First-principles data

At the MGGAC level, MgCdZn2TeSe3 (space group Cm) shows an effective mass of electrons of 0.19 mₑ.

According to PBEsol, Al2SnTe (space group I-42d) (remark: doubtful) has a mean electronic dielectric constant ε_∞ of 13.67 and a long-wavelength refractive index n_∞ averaged over polarisation directions of 3.697.